Simulation summary

the reaction Ni(acac)2* → Ni(CH3C(O)CHC(CH2)O)(acac)* + H* on Ni/Si-terminated NiSi(111) precovered with 2.6 H per nm², 1.54 nm² cell, acac: acetylacetonate by rev-vdW-DF2 -> zero-point energy correction to the forward activation energy -0.13 eV
O-vacancy defect near the La-doped HfO2/SiO2/Si(001) interfaces, 1.0 Å into the amorphous HfO2 from interface 2, the first interface of SiO2 with HfO2, total charge +1, reaction: H in the O vacancy → the vacancy + H on a nearby anion by r2SCAN (remark: one path at one site in one model; only H's modes are counted; not checked against measurements) -> change in forward barrier height due to zero-point energy, for hydrogen -0.084 eV, ΔZPE of the forward barrier for D -0.059 eV, ZPE(transition state) − ZPE(final state) for hydrogen -0.145 eV, change in reverse barrier height due to zero-point energy, D case -0.102 eV, zero-point energy correction to the reaction energy, with hydrogen 0.061 eV, change in reaction energy due to zero-point energy, deuterated 0.043 eV